Calculated properties

According to r²SCAN, Aurivillius-phase BBN has a Bi NQCC (absolute value) of 189 MHz, a frequency of the uppermost Bi NQR line of 31.5 MHz, an EFG V_zz (Nb) of 1.24 ×10²¹ V/m², an electric field gradient asymmetry η at the niobium nucleus of 0.00, a Nb NQCC (absolute value) of 9.63 MHz and a frequency of the uppermost Nb NQR line of 1.60 MHz. According to r²SCAN shifted to the HSE06 gap, SrEuTcH6 (F-43m, No. 216) has a photovoltaic efficiency limit of a 0.5 μm film from direct optical transitions of 24.1 %. According to r²SCAN, FeSn4 (I4/mmm, No. 139) has a magnetization M of 0.4 μ_B/atom. According to r²SCAN, CaRhSn5 (P4/mmm, No. 123) has a R(450 nm) of 63 %, a R(550 nm) of 63 %, a R(633 nm) of 64 % and a R(650 nm) of 65 %. At the r²SCAN level, Mg5TiRh6 (Cmmm) shows a real dielectric function ε_1(633 nm) of -0.94 and an imaginary dielectric function ε_2(633 nm) of 19. At the r²SCAN level, Nb3Co4B7 (Cmcm, No. 63) shows an average Bader volume of Nb of 11.3 Å3, an average Bader volume of Co of 9.9 Å3 and an average Bader volume of B of 7.9 Å3. According to r²SCAN, Y4GeAs2Se (P2/m) has an elastic stiffness C46 of 16.6 GPa. At the r²SCAN level, Sc5Ni2Sn (I4/mcm, No. 140) shows a smallest nickel–nickel separation d_min of 2.62 Å, a minimum Sc–Ni interatomic distance of 2.67 Å and a minimum Sc–Sn interatomic distance of 3.06 Å. According to r²SCAN, Ba2Ga3Sn (Fmmm, No. 69) has a Sn 5s PDOS per atom integrated over occupied states of 1.4, an occupied Sn 5s band center relative to the Fermi level of -7.42 eV, a Sn 5p PDOS per atom integrated over occupied states of 3.3 and an occupied Sn 5p band center relative to the Fermi level of -2.10 eV. At the HSE level, NiCoGeO4 (Imma) shows a theoretical smallest direct band-gap energy E_g,dir of 3.28 eV. At the r²SCAN+rVV10 level, C15H11FO (P-1, No. 2) shows a m_h* (15° from b*) of 3.8 m_e and a hole mass m_h at 13 degrees from [11−1] of 7.8 m_e. According to r²SCAN+rVV10, K2SnAs2S6 (P-3, No. 147) has a S NQCC (absolute value) of 24.9 MHz and a frequency of the uppermost S NQR line of 14.3 MHz. According to r²SCAN, NaRaScSi2O7 (P21/m, No. 11) has a Sc 3d PDOS per atom integrated over occupied states of 1.2, a VBM-referenced center of mass of the occupied Sc 3d partial DOS of -2.76 eV, a Si 3p PDOS per atom integrated over occupied states of 0.9, a VBM-referenced center of mass of the occupied Si 3p partial DOS of -3.83 eV, an O 2p PDOS per atom integrated over occupied states of 5.2 and a VBM-referenced center of mass of the occupied O 2p partial DOS of -2.18 eV. According to HSE, Zr2SeS3 (C2/m, No. 12) has a theoretical smallest direct band-gap energy E_g,dir of 1.49 eV and a theoretical fundamental gap including spin–orbit effects of 1.27 eV. According to r²SCAN, La3AlTiS7 (P63) has an EFG V_zz (La) of -10.8 ×10²¹ V/m², an electric field gradient asymmetry η at the lanthanum nucleus of 0.52, a La NQCC (absolute value) of 54.0 MHz, a frequency of the uppermost La NQR line of 11.3 MHz, an EFG V_zz (Al) of -0.178 ×10²¹ V/m² and an electric field gradient asymmetry η at the aluminum nucleus of 0.45. At the r²SCAN+rVV10 level, Ba3GdScS6 (R-3c) shows a m(Gd) of 6.97 Bohr magnetons. According to r²SCAN+rVV10, ZnSn2F6 (C2/m, No. 12) has a density of states effective mass of holes of 9.4 m_e, an effective density of states in the valence band at 300 K of 7.2e+20 cm^-3 and an E(VB) − E(VB−1) of 0.00 eV. According to r²SCAN+rVV10, Cs2CdZrS4 (Fddd) has a VBM-referenced center of mass of the occupied S 3p partial DOS of -1.11 eV. At the r²SCAN+rVV10 level, CaC2O4N4H6 (P21/c) shows an avg. Bader charge (Ca) of 1.64 e, an avg. Bader charge (C) of 2.18 e, an avg. Bader charge (O) of -1.33 e, an avg. Bader charge (N) of -0.83 e and an avg. Bader charge (H) of 0.44 e. At the r²SCAN+rVV10 level, Rb3Sb2Br9 (P-3m1, No. 164) shows a density of 4.07 g/cm3. According to r²SCAN+rVV10, RbAm2Cl8 (C2/m, No. 12) has a formation energy of -2.2 eV per atom. At the r²SCAN level, Sc2RuZn2 (I4/mmm, No. 139) shows a R(450 nm) of 53 %, a R(550 nm) of 61 %, a R(633 nm) of 61 % and a R(650 nm) of 61 %. According to r²SCAN, EuP6N12H4 (Fmm2, No. 42) has an elastic stiffness C44 of 49.1 GPa, an elastic stiffness C55 of 91.2 GPa and an elastic stiffness C66 of 52.0 GPa. At the r²SCAN level, CoPdPt2 (P4/mmm, No. 123) shows a minimum Co–Pt interatomic distance of 2.62 Å and a smallest palladium–palladium separation d_min of 2.72 Å.